Y3C (No. 71) by r2SCAN+rVV10 => average on-site force constant of Y 99 N/m, average on-site force constant of C 92 N/m
KSrNb2O6F (No. 71) by r²SCAN => average on-site force constant of K 34 N/m, average on-site force constant of Sr 102 N/m, average on-site force constant of Nb 586 N/m, average on-site force constant of O 219 N/m, average on-site force constant of F 89 N/m
LiCrCl4 (No. 74) by r2SCAN+U => average on-site force constant of Li 30 N/m, average on-site force constant of Cr 219 N/m, average on-site force constant of Cl 89 N/m
Cs3(B12H12)Br (No. 166) by r²SCAN => average on-site force constant of Cs 23 N/m, average on-site force constant of B 442 N/m, average on-site force constant of H 150 N/m, average on-site force constant of Br 26 N/m
K4BaSi3O9 (No. 40) by r²SCAN => average on-site force constant of K 44 N/m, average on-site force constant of Ba 109 N/m, average on-site force constant of Si 734 N/m, average on-site force constant of O 287 N/m
Ca2BeSi2O7 (No. 113) by r²SCAN => average on-site force constant of Ca 126 N/m, average on-site force constant of Be 242 N/m, average on-site force constant of Si 765 N/m, average on-site force constant of O 314 N/m
diuranium oxide phosphate (U2O(PO4)2) (No. 64) by r2SCAN+U => average on-site force constant of U 344 N/m, average on-site force constant of P 986 N/m, average on-site force constant of O 301 N/m
ZnMnGa4S8 (No. 81) by r²SCAN => average on-site force constant of Zn 102 N/m, average on-site force constant of Mn 119 N/m, average on-site force constant of Ga 185 N/m, average on-site force constant of S 152 N/m
TlDyTe2 (No. 166) by r2SCAN+rVV10 => average on-site force constant of Tl 25 N/m, average on-site force constant of Dy 95 N/m, average on-site force constant of Te 74 N/m
MnPd7 (No. 225) by r²SCAN => average on-site force constant of Mn 89 N/m, average on-site force constant of Pd 140 N/m
Si5O(PO4)6 (R-3) by r²SCAN => average on-site force constant of Si 606 N/m, average on-site force constant of P 1083 N/m, average on-site force constant of O 432 N/m
Gd2W4O15 (No. 14) by r²SCAN => average on-site force constant of Gd 210 N/m, average on-site force constant of W 1031 N/m, average on-site force constant of O 282 N/m
CsErSiS4 (No. 19) by r2SCAN+rVV10 => average on-site force constant of Cs 29 N/m, average on-site force constant of Er 128 N/m, average on-site force constant of Si 327 N/m, average on-site force constant of S 145 N/m
β-gold monoselenide (No. 12) by r2SCAN+rVV10 => average on-site force constant of Au 152 N/m, average on-site force constant of Se 154 N/m
distorted infinite-layer CaFeO2 by r2SCAN+U => average on-site force constant of Ca 129 N/m, average on-site force constant of Fe 186 N/m, average on-site force constant of O 151 N/m
Bi2NiGeO6 (R3) by r2SCAN+U => average on-site force constant of Bi 179 N/m, average on-site force constant of Ni 186 N/m, average on-site force constant of Ge 376 N/m, average on-site force constant of O 176 N/m
Ba2MgF6 (No. 164) by r²SCAN => average on-site force constant of Ba 102 N/m, average on-site force constant of Mg 212 N/m, average on-site force constant of F 84 N/m
K2Nd2IrO7 (No. 167) by r²SCAN => average on-site force constant of K 54 N/m, average on-site force constant of Nd 195 N/m, average on-site force constant of Ir 734 N/m, average on-site force constant of O 177 N/m
Sr4NF5 (Immm) by r²SCAN => average on-site force constant of Sr 124 N/m, average on-site force constant of N 109 N/m, average on-site force constant of F 65 N/m
cubic Laves phase HfNi2 by r²SCAN => average on-site force constant of Hf 126 N/m, average on-site force constant of Ni 158 N/m
V2F7 (C2/c) by r2SCAN+U => average on-site force constant of V 458 N/m, average on-site force constant of F 146 N/m
cubanite (CuFe2S3) (Pnma) by r²SCAN => average on-site force constant of Cu 74 N/m, average on-site force constant of Fe 161 N/m, average on-site force constant of S 154 N/m
BaSb2B2O7 (No. 155) by r²SCAN => average on-site force constant of Ba 70 N/m, average on-site force constant of Sb 387 N/m, average on-site force constant of B 428 N/m, average on-site force constant of O 292 N/m
BiAuO3 (No. 62) by r2SCAN+rVV10 => average on-site force constant of Bi 165 N/m, average on-site force constant of Au 466 N/m, average on-site force constant of O 185 N/m
La3AsO3 (No. 12) by r²SCAN => average on-site force constant of La 162 N/m, average on-site force constant of As 68 N/m, average on-site force constant of O 114 N/m
BaSr2O3 (P-3m1) by r²SCAN => average on-site force constant of Ba 99 N/m, average on-site force constant of Sr 111 N/m, average on-site force constant of O 76 N/m
BaFeF5 (No. 14) by r2SCAN+U => average on-site force constant of Ba 98 N/m, average on-site force constant of Fe 345 N/m, average on-site force constant of F 105 N/m
NdZnSbO (No. 129) by r²SCAN => average on-site force constant of Nd 164 N/m, average on-site force constant of Zn 65 N/m, average on-site force constant of Sb 105 N/m, average on-site force constant of O 141 N/m
Ga5P3Se2S (No. 25) by r²SCAN => average on-site force constant of Ga 169 N/m, average on-site force constant of P 205 N/m, average on-site force constant of Se 136 N/m, average on-site force constant of S 140 N/m
Tb3Cu3Sb4 (No. 220) by r²SCAN => average on-site force constant of Tb 93 N/m, average on-site force constant of Cu 95 N/m, average on-site force constant of Sb 122 N/m
La2O2Se (P-3m1) by r²SCAN => average on-site force constant of La 176 N/m, average on-site force constant of O 113 N/m, average on-site force constant of Se 91 N/m
Rb2PdP2 (Cmcm) by r2SCAN+rVV10 => average on-site force constant of Rb 30 N/m, average on-site force constant of Pd 140 N/m, average on-site force constant of P 138 N/m